DFT results

According to HSE06 on r2SCAN geometries, an O atom (of a hydroxyl; neighbours Zn at 2.09 Å (which has 5 O), In at 2.18 Å (6 O), Zn at 2.28 Å (4 O); H at 0.972 Å; 0.97 Å from the defect) at interstitial H (charge -1; as a hydroxyl; nearest metals Zn at 2.6 Å, Zn at 2.7 Å, In at 2.7 Å, Ga at 3.1 Å and Ga at 3.3 Å) in amorphous InGaZnO4 (a-InGaZnO4) (remark: such values missed their lab check; a learned potential made the glass; metals trap two of the electrons, and in HSE06 such forms are almost never as stable as charge +1; includes a lasting rearrangement of the glass) has a quadrupole coupling C_Q of ¹⁷O of -6.04 MHz and a field-gradient asymmetry η of 0.39.
According to r²SCAN, an O atom (bonded to 4 Zn; to 3 Zn without the defect; 3.00 Å from the defect) at interstitial H (charge -1; as H on metal; nearest metals Ga at 1.5 Å, In at 2.3 Å, Zn at 2.5 Å, Zn at 2.5 Å and Zn at 3.1 Å) in amorphous In-Ga-Zn oxide (In:Ga:Zn = 1:1:4) (remark: such values missed their lab check; a learned potential made the glass; usually not the lowest form at this charge; includes a lasting rearrangement of the glass) has a quadrupole coupling C_Q of ¹⁷O of 1.85 MHz and a field-gradient asymmetry η of 0.71.
At the HSE06 on r2SCAN geometries level, an O atom (bonded to 3 Ga; 3.10 Å from the defect) at interstitial H (charge -1; as H on metal; nearest metals Ga at 1.7 Å, Ga at 1.8 Å, Ga at 2.6 Å, Ga at 3.2 Å and Ga at 3.4 Å) in amorphous Ga2O3 (remark: such values missed their lab check; a learned potential made the glass; usually not the lowest form at this charge) shows a quadrupole coupling C_Q of ¹⁷O of 4.85 MHz.
At the HSE06 on r2SCAN geometries level, an O atom (bonded to 3 In and 1 Ga; 2.98 Å from the defect) at interstitial H (charge -1; as H on metal; nearest metals Ga at 1.7 Å, In at 2.0 Å, Ga at 3.3 Å, In at 3.3 Å and In at 3.4 Å) in a-In-Ga-O (cation ratio In:Ga = 1:1) (remark: such values missed their lab check; a learned potential made the glass; usually not the lowest form at this charge) shows a quadrupole coupling C_Q of ¹⁷O of 3.81 MHz.
According to LAK on r2SCAN geometries, an O atom (bonded to 3 Ga; 3.20 Å from the defect) at an O vacancy holding one H (charge -1; as H on metal; the missing O was bonded to 2 Ga and 1 Zn; nearest metals Ga at 1.4 Å, Zn at 1.5 Å, Ga at 2.1 Å, Zn at 3.1 Å and Ga at 3.3 Å) in a-Ga-Zn-O (cation ratio Ga:Zn = 2:1) (remark: such values missed their lab check; a learned potential made the glass; metals trap two of the electrons, and in HSE06 such forms are almost never as stable as charge +1) has a quadrupole coupling C_Q of ¹⁷O of 5.21 MHz.
At the r²SCAN level, an O atom (bonded to 4 Zn; 3.64 Å from the defect) at interstitial H (charge -1; as a hydroxyl; nearest metals Zn at 2.2 Å, Zn at 2.4 Å, Zn at 2.4 Å, In at 2.6 Å and Zn at 2.7 Å) in a-In-Zn-O (cation ratio In:Zn = 1:3) (remark: such values missed their lab check; a learned potential made the glass; it may ionize in a larger cell; metals trap two of the electrons, and in HSE06 such forms are almost never as stable as charge +1; includes a lasting rearrangement of the glass) shows a quadrupole coupling C_Q of ¹⁷O of -1.78 MHz and a field-gradient asymmetry η of 0.81.
According to LAK on r2SCAN geometries, an O atom (bonded to 2 In and 1 Zn; 3.71 Å from the defect) at an O vacancy holding one H (charge +1; as H on metal; the missing O was bonded to 2 In and 1 Zn; nearest metals In at 1.9 Å, In at 2.2 Å, Zn at 3.0 Å, Ga at 3.2 Å and In at 3.7 Å) in amorphous In-Ga-Zn oxide (In:Ga:Zn = 3:1:1) (remark: such values missed their lab check; a learned potential made the glass; includes a lasting rearrangement of the glass) has a quadrupole coupling C_Q of ¹⁷O of 4.09 MHz.
According to r²SCAN, an O atom (bonded to 3 In and 1 Zn at 2.09 to 2.38 Å) in amorphous In-Ga-Zn oxide (In:Ga:Zn = 5:1:3) (defect-free, quenched sample 3) (remark: such values missed their lab check; a learned potential made the glass) has a quadrupole coupling C_Q of ¹⁷O of -1.06 MHz and a field-gradient asymmetry η of 0.80.
At the HSE06 on r2SCAN geometries level, an O atom (bonded to 3 In and 1 Ga; 3.06 Å from the defect) at an O vacancy (charge 0; the missing O was bonded to 1 In, 1 Ga and 2 Zn; nearest metals Ga at 1.7 Å, Zn at 1.8 Å, Zn at 1.9 Å, In at 2.6 Å and Ga at 3.3 Å) in amorphous oxide with a metal composition of In:Ga:Zn = 3:1:2 (remark: such values missed their lab check; a learned potential made the glass) shows a quadrupole coupling C_Q of ¹⁷O of 3.25 MHz.
At the LAK on r2SCAN geometries level, an O atom (bonded to 2 In and 2 Zn at 2.01 to 2.31 Å) in a-In-Zn-O (cation ratio In:Zn = 1:1) (sample 3, generated by quenching, no defect introduced) (remark: such values missed their lab check; a learned potential made the glass) shows a quadrupole coupling C_Q of ¹⁷O of -1.65 MHz.
According to r²SCAN, an O atom (bonded to 3 In and 1 Zn; 3.30 Å from the defect) at an O vacancy holding two H (charge +2; as one H on metal and a hydroxyl; the missing O was bonded to 4 In; nearest metals In at 2.1 Å, In at 2.2 Å, In at 2.7 Å, In at 3.1 Å and In at 3.5 Å) in amorphous In-Zn oxide (In:Zn = 2:1) (remark: such values missed their lab check; a learned potential made the glass) has a quadrupole coupling C_Q of ¹⁷O of -1.50 MHz and a field-gradient asymmetry η of 0.72.
At the LAK on r2SCAN geometries level, an O atom (bonded to 2 Ga and 1 Zn; 2.80 Å from the defect) at an O vacancy (charge +2; the missing O was bonded to 3 Ga; nearest metals Ga at 2.3 Å, Ga at 2.6 Å, Ga at 2.8 Å, Ga at 2.8 Å and Zn at 2.9 Å) in amorphous oxide with a metal composition of In:Ga:Zn = 1:3:2 (remark: such values missed their lab check; a learned potential made the glass) shows a quadrupole coupling C_Q of ¹⁷O of 5.06 MHz.
According to HSE06 on r2SCAN geometries, an O atom (bonded to 1 Ga and 3 Zn; 2.89 Å from the defect) at an O vacancy (charge 0; the missing O was bonded to 1 Ga and 3 Zn; nearest metals Zn at 2.1 Å, Zn at 2.1 Å, Zn at 2.5 Å, Ga at 2.6 Å and Ga at 3.1 Å) in amorphous oxide with a metal composition of In:Ga:Zn = 1:3:6 (remark: such values missed their lab check; a learned potential made the glass) has a quadrupole coupling C_Q of ¹⁷O of 3.78 MHz.
According to LAK on r2SCAN geometries, an O atom (bonded to 2 In and 1 Ga; 3.85 Å from the defect) at an O vacancy (charge +2; the missing O was bonded to 1 In and 2 Ga; nearest metals Ga at 2.1 Å, In at 2.3 Å, Ga at 2.8 Å, In at 3.4 Å and Ga at 3.4 Å) in a-In-Ga-O (cation ratio In:Ga = 3:1) (remark: such values missed their lab check; a learned potential made the glass; includes a lasting rearrangement of the glass) has a quadrupole coupling C_Q of ¹⁷O of 4.83 MHz.
According to r²SCAN, an O atom (bonded to 4 In; 2.92 Å from the defect) at an O vacancy holding one H (charge -1; as H on metal; the missing O was bonded to 3 In and 1 Zn; nearest metals Ga at 1.7 Å, In at 1.7 Å, In at 2.5 Å, In at 2.9 Å and Zn at 3.2 Å) in amorphous oxide with a metal composition of In:Ga:Zn = 4:1:1 (remark: such values missed their lab check; a learned potential made the glass; metals trap two of the electrons, and in HSE06 such forms are almost never as stable as charge +1) has a quadrupole coupling C_Q of ¹⁷O of 1.84 MHz and a field-gradient asymmetry η of 0.46.
According to LAK on r2SCAN geometries, an O atom (bonded to 1 In and 3 Zn; 2.69 Å from the defect) at an O vacancy holding one H (charge -1; as H on metal; the missing O was bonded to 2 In and 2 Zn; nearest metals Zn at 1.9 Å, In at 1.9 Å, Zn at 2.3 Å, In at 2.6 Å and Zn at 3.7 Å) in amorphous oxide with a metal composition of In:Ga:Zn = 2:1:3 (remark: such values missed their lab check; a learned potential made the glass; it may ionize in a larger cell; metals trap two of the electrons, and in HSE06 such forms are almost never as stable as charge +1) has a quadrupole coupling C_Q of ¹⁷O of -1.91 MHz.